{"formula": "ordered Ti₀.₂₅Zr₀.₇₅O₂", "sg": "P-4m2", "xc": "DFT (PBE)", "enthalpy of formation [eV/atom]": -3.24}
{"formula": "ordered VSe₀.₅Te₁.₅", "sg": "P-3m1", "xc": "DFT-LDA", "remark": "doubtful: it includes the strain energy of another functional's geometry", "enthalpy of formation [eV/atom]": -0.39}
{"formula": "Al2SeS", "sg": "Pmn21", "xc": "r2SCAN+D3(BJ)", "remark": "doubtful: it includes the strain energy of another functional's geometry", "enthalpy of formation [eV/atom]": -0.88}
{"formula": "NiAs-type AlAs", "sg": "P63/mmc", "xc": "r2SCAN meta-GGA", "enthalpy of formation [eV/atom]": -0.32, "experiment": "AlAs (F-43m): formation enthalpy = -27.8 kcal/mol (298 K)"}
{"formula": "PPbSbZn", "sg": "Pmm2", "xc": "PET-OMat-S (machine-learned potential)", "enthalpy of formation [eV/atom]": 0.06}
{"formula": "Al₂BaNbO₆", "sg": "R32", "xc": "MACE-MPA-0 (machine-learned potential)", "enthalpy of formation [eV/atom]": -2.65}
{"formula": "Al₂GaInP₄", "sg": "P3m1", "case": "ordered P3m1 structure with 30% unlike-atom pairs", "xc": "DFT (PBEsol)", "enthalpy of formation [eV/atom]": -0.41}
{"formula": "ordered ZnS₀.₈Se₀.₂", "sg": "I-4m2", "xc": "SCAN", "remark": "doubtful: it includes the strain energy of another functional's geometry", "enthalpy of formation [eV/atom]": -0.91}
{"formula": "cubic Laves phase Al₂Lu", "sg": "Fd-3m", "xc": "DFT (PBEsol)", "enthalpy of formation [eV/atom]": -0.50}
{"formula": "hexagonal GeSb2Te4", "sg": "R-3m", "xc": "optB88-vdW", "remark": "doubtful: it includes the strain energy of another functional's geometry", "enthalpy of formation [eV/atom]": 0.00, "experiment": "formation enthalpy = -79.14 kJ/mol (layered tetradymite-like, 298 K, silver-saturated, extrapolated from 455-505 K, EMF of galvanic cells)"}
{"formula": "ReScTaZn", "sg": "F-43m", "xc": "MACE-MPA-0 (machine-learned potential)", "enthalpy of formation [eV/atom]": -0.17}
{"formula": "WMo3Te8", "sg": "P-6m2", "xc": "rVV10", "enthalpy of formation [eV/atom]": -0.13}
{"formula": "F₃Ga₄N₃", "sg": "C2", "xc": "DFT (PBEsol)", "enthalpy of formation [eV/atom]": -1.18}
{"formula": "C₃Nb₂Ti", "sg": "P-3m1", "xc": "r2SCAN meta-GGA", "remark": "doubtful: it includes the strain energy of another functional's geometry", "enthalpy of formation [eV/atom]": -0.83}
{"formula": "CsRbSn2Br6", "sg": "P4/mmm", "xc": "DFT (PBE)", "enthalpy of formation [eV/atom]": -1.30}
{"formula": "ScAlO3", "sg": "R32", "xc": "DFT-LDA", "remark": "doubtful: it includes the strain energy of another functional's geometry", "enthalpy of formation [eV/atom]": -3.56}